Simulation summary

a-InGaZnO (In:Ga:Zn = 2:2:1), O atom (bonded to 2 In and 1 Ga; 2.87 Å from the defect) at interstitial H (charge +1; as a hydroxyl; nearest metals Ga at 2.4 Å, In at 2.5 Å, Ga at 2.5 Å, Zn at 2.6 Å and Ga at 2.9 Å) | DFT-r2SCAN (remark: such values missed their lab check; a learned potential made the glass) | ¹⁷O quadrupolar coupling constant C_Q: -3.63 MHz | EFG asymmetry parameter η: 0.81
am-InGaZnO4, In atom (bonded to 4 O and 1 H; to 6 O without the defect; 1.85 Å from the defect) at interstitial H (charge -1; as H on metal; nearest metals Zn at 1.8 Å, In at 1.8 Å, In at 2.6 Å, In at 3.2 Å and Ga at 3.3 Å) | DFT-r2SCAN (remark: not checked against measurements; a learned potential made the glass; usually not the lowest form at this charge; includes a lasting rearrangement of the glass; without the cell's charged background, about 0.2 eV higher per unit of positive charge; with the core hole its sign may differ) | initial-state In 1s core-level binding energy shift relative to the In average in the defect-free film: 0.11 eV | initial-state In 1s core-level shift (CLS) from the same atom's binding energy in the pristine structure: -0.20 eV
wurtzite-structure AlN with 8.33% of its cation sites occupied by Gd, no applied stress, one SQS realization with cell contents Al44Gd4N48 | DFT (LDA) | √(C33^D/ρ): 9.41 km s⁻¹
palladium–mercury neutral-atom pair in isolation, lowest-energy electronic solution found | scalar-relativistic r2SCAN | ΔE from the lowest to the next-lowest electronic configuration found at R = 1.3 Å: 0.22 eV | ΔE from the lowest to the next-lowest electronic configuration found at R = 1.4 Å: 0.91 eV
Ir(111), with a quarter layer of O in fcc hollows (2×2), surface Ir atom (bonded to 9 Ir, and to C of the adsorbate; 1.0 Å below the adsorbate-free surface's top heavy atom) beside intact adsorbed CF2, coverage 0.98 per nm² | r2SCAN on r2SCAN+rVV10 geometries (remark: at best metastable, as a reacted form is lower) | ground-state Bader charge of Ir: 0.11 e | Bader charge on Ir in the core-hole state, including the charge of the hole: -0.06 e
HfO2, recoiling O atom, monoclinic baddeleyite structure, axes a < b < c, β = 99°, bonded to 3 Hf, 192-atom cell at 0 K, kicked along [0.79 -1 0.68], 33° from pointing at a bonded neighbour, on a line that passes 1.0 Å from the O atom 2.6 Å ahead, one trajectory after a recoil of 29.7 eV | DFT-r2SCAN (remark: not checked against measurements) | stored defect energy after relaxation: 5.11 eV
bare, unpassivated NiSi(010) (space group No. 62, Pnma setting, b shortest), O atom (in CO; bonded to C) of reacted Ni(CO)4 (split into C3NiO3 (on Ni and Si) and CO (on Ni)), 0.89 nm⁻² coverage | r2SCAN ΔSCF on r2SCAN+rVV10 geometries (remark: not checked against measurements; the thin slab distorts; the surface is metastable, as it has a lower form; other products may be lower) | chemical shift of the oxygen 1s binding energy relative to oxygen bonded to carbon in Ni(CO)4 vapour, corrected by adding the work function of the adsorbate-free surface: -2.79 eV | initial-state part of BE(O 1s) + Φ(adsorbate-free surface) − BE(1s of C-bonded O in Ni(CO)4 gas): -0.11 eV | final-state contribution to the O 1s core-level shift relative to O bonded to C in gas-phase Ni(CO)4, with the work function of the adsorbate-free surface added: -2.68 eV
the gas-phase dissociative electron attachment e⁻ + GaH(NH3) → Ga(NH3)⁻ (as loosely held pieces) + H | r2SCAN-D4//ωB97X-D3(BJ) (remark: not checked against measurements) | 0 K thermochemical threshold energy: 2.55 eV
amorphous SiO2 with 4.1 OH per nm², reaction Ru(tmm)(CO)3 → Ru(tmm)(CO)2* + CO (Ru(tmm)(CO)3 = tricarbonyl(trimethylenemethane)ruthenium) at a full inhibitor layer of methanesulfonic acid (bound by MeSO3H + OH* → CH3SO3* + H2O; 3.4 per nm²), less one molecule per cell,, 1.45 nm² cell, gas at 10 Pa | transition-state theory on rev-vdW-DF2//r2SCAN+rVV10 (remark: not checked against measurements; a product has no bond to the surface, and might desorb; one patch of a glass that a learned potential made; the slab has a lower form; with estimated vibrations) | log10(net TOF / s⁻¹) at 150 °C, without competing reactions: -16.9 | log10(net TOF / s⁻¹) at 250 °C, without competing reactions: -14.0 | log10(net TOF / s⁻¹) at 350 °C, without competing reactions: -12.0
a-InGaZnO (In:Ga:Zn = 3:2:1), Ga atom (bonded to 5 O and 1 H; to 6 O without the defect; 1.98 Å from the defect) at an O vacancy holding one H (charge -1; as H on metal; the missing O was bonded to 3 In and 1 Ga; nearest metals Ga at 2.0 Å, In at 2.3 Å, In at 2.3 Å, In at 2.8 Å and Zn at 3.5 Å) | DFT-r2SCAN (remark: such values missed their lab check; a learned potential made the glass; it may ionize in a larger cell; metals trap two of the electrons, and in HSE06 such forms are almost never as stable as charge +1; includes a lasting rearrangement of the glass; the sign means little, as η is near 1) | ⁷¹Ga C_Q: -11.8 MHz | EFG asymmetry parameter η: 0.98
gas-phase negative ion formation via e⁻ + RuH2F → RuHF + H⁻ | B2GP-PLYP-D3(BJ)//ωB97X-D3(BJ) (remark: not checked against measurements; a species has a lower, rearranged form; a ground state's spin is unsure) | 0 K thermochemical threshold energy: 1.75 eV
surface step SiN(CH3)2* + H* → HN(CH3)2* + Si* over Si-terminated WSi2(112) (tetragonal phase) | r2SCAN+rVV10//rev-vdW-DF2 (remark: the same calculation in rev-vdW-DF2 missed its lab check; the saddle is only one stage's, and another may be higher; DFT didn't follow the whole path) | Ea relative to separately adsorbed reactants: 1.19 eV
2×1-reconstructed Si(100) with both atoms of each dimer terminated by one H apiece, reaction HfCp2Cl2 → Hf(C5H5)2Cl* + Cl* (opening one of the surface's Si-Si bonds; HfCp2Cl2 = dichlorobis(cyclopentadienyl)hafnium), 1.18 nm² of surface per supercell | rev-vdW-DF2//r2SCAN+rVV10 (remark: not checked against measurements) | reaction energy from the separated reactants to the adsorbed products: 0.16 eV
surface reaction CH3N(CH)CH2(ads) + O(ads) → CH3N(CH)CH(ads) + OH(ads) on Mo(110) | RPBE//rev-vdW-DF2 (remark: not checked against measurements) | reaction energy for separately adsorbed reactants and products: 0.75 eV
fluorinated beta-Ga2O3(010), 11.6 F/nm², reaction Ga* + 3 F* + 3 Zn(C2H5)2(g) → Ga vacancy + Ga(C2H5)3(g) + 3 ZnF(C2H5)(g) at a top Ga atom (originally bonded to 3 F and 2 O), periodic surface cell, 1.37 nm² in area | ωB97M-V//r2SCAN+rVV10 (remark: r2SCAN+rVV10 missed its lab check on which materials etch; the surface is metastable, as it has a lower form) | ΔE_rxn per atom removed (overall reaction): 4.12 eV
gaseous BCl(OtBu), name: (tert-butoxo)chloroboron | ωB97X-D3(BJ) | zero-point energy EZP: 3.563 eV